Simulation summary

Within PBE, MgZn3O4 (Amm2) is found to have an electron effective mass of 0.22 m_e.

ordered GeS₀.₅Se₀.₅ (Pmn2₁) was studied in LDA, where its volume equals 20.8 Å³/atom.

ordered ZnS₀.₅Se₀.₅ (P3m1) (at 2 GPa) was studied in PBE, where its change in volume equals -2.964 %.

CaZn₃O₄ (Amm2) (-2% biaxial strain in the (010) plane) was studied in r2SCAN, where its electron effective mass equals 0.27 m_e.